When orthorhombic Ag2 Au2 Ca7 [Imm2] is calculated with DFT (r2SCAN), the bulk elastic modulus is 35 GPa.
When rhombohedral Ge1 La2 Te1 [R-3m] is calculated with r2SCAN+rVV10, the bulk elastic modulus is 57 GPa.
When tetragonal Au4 Y1 Zn2 Zr1 [P4/mmm] is calculated with DFT (r2SCAN), the bulk elastic modulus is 120 GPa.
We ran DFT (r2SCAN) on tetragonal Nb1 O8 Sc1 Si2 [I-4m2] and found that its bulk elastic modulus is 231 GPa.
We ran DFT (r2SCAN) on tetragonal Ag1 Al3 Ba2 Zn4 [P-4m2] and found that its bulk elastic modulus is 52 GPa.
When monoclinic Au1 Bi1 Sr1 Te3 [P2_1/m] is calculated with r2SCAN+rVV10, the bulk elastic modulus is 37 GPa.
We ran DFT (r2SCAN) on monoclinic Cu1 Ge1 Sr2 [P2_1/m] and found that its bulk elastic modulus is 30 GPa.
We ran DFT (r2SCAN) on tetragonal Ag4 Mg1 [I4/m] and found that its bulk elastic modulus is 92 GPa.
We ran DFT (r2SCAN) on trigonal Ga2 La1 Mg1 Ni2 [P-3m1] and found that its bulk elastic modulus is 89 GPa.
When monoclinic Co4 Ga2 Zr3 [C2/m] is calculated with DFT (r2SCAN), the bulk elastic modulus is 125 GPa.
We ran DFT (r2SCAN) on triclinic PbC4NH5S2 [P-1] and found that its bulk elastic modulus is 15 GPa.
When La3Cu2Al4 [C2/m] is calculated with DFT (r2SCAN), the bulk elastic modulus is 60 GPa.
We ran DFT (r2SCAN) on tetragonal Mg4 Y3 [I4/mmm] and found that its bulk elastic modulus is 40 GPa.
When rhombohedral Ba1 Pd1 Sn2 [R-3m] is calculated with DFT (r2SCAN), the bulk elastic modulus is 55 GPa.
When orthorhombic Mg3 O4 V1 [Cmmm] is calculated with r2SCAN+U, the bulk elastic modulus is 172 GPa.
We ran DFT (r2SCAN) on monoclinic Mg3 Pd2 Zn4 [C2/m] and found that its bulk elastic modulus is 80 GPa.